Calculated properties

[PET-MAD-S 1.6+D3(BJ) (machine-learned potential)] Sr2SF2 [P-3m1]: formation energy from the elements = -3.6 eV per atom
[r²SCAN] sodium lithium vanadium oxide (NaLi₂V₃O₆) [Cm]: formation energy from the elements = -2.5 eV per atom
[LDA] In₄PTe₃ [Pm3̄m]: formation energy from the elements = -0.2 eV per atom
[AM05] In₄PNSb₂ [Amm2]: formation energy from the elements = 0.1 eV per atom